When monoclinic PbSi$_{5}$ (C2/m, No. 12) is calculated with r2SCAN (remark: without LO-TO splitting), the top zone-centre optical mode is 499 cm-1.
When In3GaS3Se3 (R3) (-3% biaxial strain in the (0001) plane) is calculated with SOGGA (remark: without LO-TO splitting), the top zone-centre optical mode is 307 cm-1.
We ran r2SCAN on CrZnAl2 (I-4m2) (on the lattice of WZnAl2) (remark: without LO-TO splitting) and found that its top zone-centre optical mode is 322 cm-1.
We ran r2SCAN+D3(BJ) on monoclinic ZrTe$_{2}$S$_{6}$ (C2/m, No. 12) (-3% biaxial strain in the (001) plane, other dimensions held) (remark: without LO-TO splitting) and found that its top zone-centre optical mode is 323 cm-1.
We ran r2SCAN on tetragonal Ba$_{2}$ScAuO$_{4}$ (P4/mmm, No. 123) (remark: without LO-TO splitting) and found that its top zone-centre optical mode is 679 cm-1.
When trigonal MgCd$_{2}$Zn$_{3}$O$_{6}$ (P3m1, No. 156) is calculated with r2SCAN (remark: without LO-TO splitting), the top zone-centre optical mode is 616 cm-1.
We ran r2SCAN on rhombohedral In$_{2}$Se (R$\bar{3}$m, No. 166) (remark: without LO-TO splitting) and found that its top zone-centre optical mode is 144 cm-1.
We ran r2SCAN on tetragonal CsIF (I4/mmm, No. 139) (remark: without LO-TO splitting) and found that its top zone-centre optical mode is 240 cm-1.
We ran MACE-MPA-0 (machine-learned potential) on InAlWO6 (P-31c) (remark: without LO-TO splitting) and found that its top zone-centre optical mode is 785 cm-1.
When monoclinic GaAl$_{3}$PN$_{3}$ (Pm, No. 6) is calculated with r2SCAN (remark: without LO-TO splitting), the top zone-centre optical mode is 704 cm-1.
When hexagonal La$_{2}$GaAl$_{2}$Ge (P$\bar{6}$m2, No. 187) (+0.5% biaxial strain in the (0001) plane) is calculated with PBEsol (remark: without LO-TO splitting), the top zone-centre optical mode is 340 cm-1.
We ran PBEsol on monoclinic YAgPb$_{2}$S$_{4}$ (P2/m, No. 10) (on the lattice of YAgSn2S4) (remark: without LO-TO splitting) and found that its top zone-centre optical mode is 294 cm-1.
When GaBP2 (P-4m2) is calculated with LDA (remark: without LO-TO splitting), the top zone-centre optical mode is 688 cm-1.
When ZrTiHf2O8 (C222) is calculated with PBEsol (remark: without LO-TO splitting), the top zone-centre optical mode is 823 cm-1.
We ran PBEsol on hexagonal SrHgSi (P6$_{3}$/mmc, No. 194) (+0.8% uniaxial strain along [0001]) (remark: without LO-TO splitting) and found that its top zone-centre optical mode is 267 cm-1.
When KCl2 (C2/m) is calculated with PET-OMAD-S (machine-learned potential) (remark: without LO-TO splitting), the top zone-centre optical mode is 380 cm-1.
When Zr3Nb3Ir2 (R32) is calculated with PBEsol (remark: without LO-TO splitting), the top zone-centre optical mode is 280 cm-1.
We ran PET-OMAD-S (machine-learned potential) on orthorhombic ZrSi$_{2}$C$_{3}$ (Imm2, No. 44) (+3% uniaxial strain along [010], other dimensions held) (remark: without LO-TO splitting) and found that its top zone-centre optical mode is 738 cm-1.
When monoclinic Rb$_{2}$CsKAg$_{4}$Te$_{4}$ (C2/m, No. 12) is calculated with r2SCAN (remark: without LO-TO splitting), the top zone-centre optical mode is 143 cm-1.
We ran HSE06 on orthorhombic KGaO$_{2}$ (Pna2$_{1}$, No. 33) (remark: without LO-TO splitting) and found that its top zone-centre optical mode is 798 cm-1.
We ran PET-OMat-S (machine-learned potential) on trigonal MgCdHgSe$_{3}$ (P3m1, No. 156) (remark: without LO-TO splitting) and found that its top zone-centre optical mode is 272 cm-1.
We ran r2SCAN on rhombohedral Cd$_{3}$Hg$_{2}$S$_{3}$Se$_{2}$ (R3m, No. 160) (remark: without LO-TO splitting) and found that its top zone-centre optical mode is 282 cm-1.
We ran PET-OMat-S (machine-learned potential) on tetragonal Fe$_{4}$Al$_{3}$ (I4/mmm, No. 139) (+1.5% uniaxial strain along [001]) (remark: without LO-TO splitting) and found that its top zone-centre optical mode is 360 cm-1.
When ilmenite-type CuVO3 (R-3) is calculated with PBEsol (remark: without LO-TO splitting), the top zone-centre optical mode is 692 cm-1.